First-principles data

formula; space group; theory; result
KMgScTe3; P21/m; r2SCAN+rVV10; "mean Bader basin volume (K) 22.8 Å³; mean Bader basin volume (Mg) 6.8 Å³; mean Bader basin volume (Sc) 12.2 Å³; mean Bader basin volume (Te) 50.8 Å³"
NbFe4Ir; F-43m; r2SCAN; "mean Bader basin volume (Nb) 13.3 Å³; mean Bader basin volume (Fe) 11.2 Å³; mean Bader basin volume (Ir) 19.9 Å³"
monoclinic RbNaOs₂O₈ (rubidium sodium osmium oxide); C2/m; r2SCAN; "mean Bader basin volume (Rb) 25.9 Å³; mean Bader basin volume (Na) 8.3 Å³; mean Bader basin volume (Os) 13.7 Å³; mean Bader basin volume (O) 19.5 Å³"
Au2MnAl; Fm-3m; r2SCAN; "mean Bader basin volume (Au) 23.0 Å³; mean Bader basin volume (Mn) 10.9 Å³; mean Bader basin volume (Al) 7.6 Å³"
monoclinic Hf₂VPd₄As₄ (hafnium vanadium palladium arsenide); Pm; r2SCAN; "mean Bader basin volume (Hf) 13.6 Å³; mean Bader basin volume (V) 11.3 Å³; mean Bader basin volume (Pd) 17.9 Å³; mean Bader basin volume (As) 20.2 Å³"
monoclinic ordered SrBr₁.₅Cl₀.₅; C2/m; r2SCAN+rVV10; "mean Bader basin volume (Sr) 19.3 Å³; mean Bader basin volume (Br) 42.4 Å³; mean Bader basin volume (Cl) 31.7 Å³"
orthorhombic Sc₄PN₂; Cmcm; r2SCAN; "mean Bader basin volume (Sc) 10.8 Å³; mean Bader basin volume (P) 26.9 Å³; mean Bader basin volume (N) 15.3 Å³"
Y2Pd; Pnma; r2SCAN; "mean Bader basin volume (Y) 18.9 Å³; mean Bader basin volume (Pd) 38.7 Å³"
rhombohedral YSc₂Rh₉ intermetallic; R3̄m; r2SCAN; "mean Bader basin volume (Y) 14.5 Å³; mean Bader basin volume (Sc) 11.1 Å³; mean Bader basin volume (Rh) 17.7 Å³"
monoclinic C₁₁H₁₁N₃; C2; r2SCAN+rVV10; "mean Bader basin volume (C) 10.5 Å³; mean Bader basin volume (H) 5.7 Å³; mean Bader basin volume (N) 15.3 Å³"
tetragonal CuFeTeO₆; P4₂nm; r2SCAN+U; "mean Bader basin volume (Cu) 7.8 Å³; mean Bader basin volume (Fe) 7.3 Å³; mean Bader basin volume (Te) 8.6 Å³; mean Bader basin volume (O) 11.8 Å³"
hexagonal ordered Hf₀.₅Zr₀.₅Ni₃; P6₃/mmc; r2SCAN; "mean Bader basin volume (Hf) 12.2 Å³; mean Bader basin volume (Zr) 11.9 Å³; mean Bader basin volume (Ni) 12.9 Å³"
orthorhombic La₄IrSe₃ (lanthanum iridium selenide); Cmmm; r2SCAN+rVV10; "mean Bader basin volume (La) 22.9 Å³; mean Bader basin volume (Ir) 34.5 Å³; mean Bader basin volume (Se) 33.4 Å³"
monoclinic MnRh₂IrS₈ (manganese rhodium iridium sulfide); P2/m; r2SCAN; "mean Bader basin volume (Mn) 9.1 Å³; mean Bader basin volume (Rh) 14.0 Å³; mean Bader basin volume (Ir) 15.5 Å³; mean Bader basin volume (S) 16.9 Å³"
cubic Nb₆PdAu intermetallic; Pm3̄; r2SCAN; "mean Bader basin volume (Nb) 16.2 Å³; mean Bader basin volume (Pd) 20.5 Å³; mean Bader basin volume (Au) 22.7 Å³"
orthorhombic PbMn₃(PO₄)₃; Imma; r2SCAN+U; "mean Bader basin volume (Pb) 22.7 Å³; mean Bader basin volume (Mn) 9.4 Å³; mean Bader basin volume (P) 2.8 Å³; mean Bader basin volume (O) 14.7 Å³"